Calculated properties

Within r²SCAN, diffusion of the Al self-interstitial in bulk θ-CuAl2 (remark: this method missed its lab check; the defect's lowest form includes an antisite, and might come apart) is found to have an activation barrier for migration of 0.89 eV.

Fluorine hopping between interstitial positions in GaN (path: the lowest for long-range travel along one line, charge -1) was studied in GGA-PBEsol (remark: not checked against measurements), where its migration energy ΔE_m equals 1.87 eV.

diffusion of the Al self-interstitial along the metastable form of the coincidence interface of Al3Sc(111) with N-terminated wurtzite AlN(000-1) (matched at 4:13 surface cells, rotated by 13.9°, AlN strained by 3.2% and 3.2%) was studied in GGA-PBEsol (remark: the same calculation in r2SCAN missed its lab check; an idealized interface; may depend on the cell's width; the clean interface may be only metastable), where its E_m along [10-1] equals 1.65 eV, its E_m along [-12-1] equals 1.65 eV, its lowest activation energy for migration along the boundary minus that in the bulk equals 1.61 eV and its migration barrier in the easiest direction minus the bulk's, plus the segregation energy equals -1.58 eV.

Within GGA-PBEsol, the Ti adatom on FeB-structured TiSi(110) with mixed Si–Ti termination (ideal cut) (remark: the same calculation in r2SCAN missed its lab check on pure metals' adatoms; a lower path may exist; uses lower magnetic states in which it wasn't relaxed; another, rearranged cut of this plane is lower; this ideal face wouldn't be stable in equilibrium) is found to have a barrier height for migration crosswise to [001] of 2.53 eV and an E_f + E_m, diffusion ⊥ [001], stoichiometric, 300 °C of 3.44 eV.

GB diffusion of self-interstitial Ni in CsCl-type NiAl along the symmetric Σ5 (310) boundary with tilt axis [001] was studied in GGA-PBEsol (remark: not checked against measurements; may depend on the cell's width), where its E_m along [1-30] equals 2.10 eV, its lowest activation energy for migration along the boundary minus that in the bulk equals 0.97 eV and its migration barrier in the easiest direction minus the bulk's, plus the segregation energy equals -2.59 eV.

Within r²SCAN, diffusion of the Ni self-interstitial along the (110) twin boundary in MnP-type NiSi (remark: not checked against measurements; a path might leave an antisite behind) is found to have an E_m along [1-10] of 1.32 eV, a lowest activation energy for migration along the boundary minus that in the bulk of -0.78 eV and a migration barrier in the easiest direction minus the bulk's, plus the segregation energy of -0.90 eV.

Within r²SCAN, C migration by the vacancy mechanism in anatase TiO2 (I41/amd) (path: the lowest for long-range travel along one line, on O's site, paired with a vacancy of O, charge 0) (remark: not checked against measurements) is found to have a migration energy ΔE_m of 2.04 eV.

Within RPBE, the Si adatom on Ni-terminated δ-Ni2Si(100) (ideal cut, lowest-energy termination) (remark: the same calculation in r2SCAN missed its lab check on pure metals' adatoms) is found to have a migration barrier parallel to [010] of 0.78 eV, a diffusion activation energy Q = E_f + E_m along [010], stoichiometric crystal at 300 °C of 1.35 eV, a barrier height for migration crosswise to [010] of 0.66 eV and an E_f + E_m, diffusion ⊥ [010], stoichiometric, 300 °C of 1.23 eV.